DFT results

When a Hf atom occupying a Sc lattice site in trigonal AgAu$_{2}$Ga$_{2}$Sc [P$\bar{3}$m1, no. 164] (1-in-6 replacement) is calculated with DFT-HSE06, the electronic density of states near the Fermi level (within about 0.4 eV) is 0.374 states/eV per atom.

When orthorhombic IrRh$_{4}$V [Cmmm, no. 65] is calculated with optPBE-vdW, the average volume per atom is 14.1 Å^3/atom.

We ran r²SCAN+D3(BJ) on monoclinic BiS$_{3}$Sb$_{2}$ScTe$_{3}$ [Pm, no. 6] and found that its average volume per atom is 28.7 Å^3/atom.

When the (1 1 0) surface plane of orthorhombic Ag$_{9}$Cu [Pmmm, no. 47] (film thickness 4.6 Å) is calculated with DFT-r2SCAN, the calculated bandgap is 0.00 eV.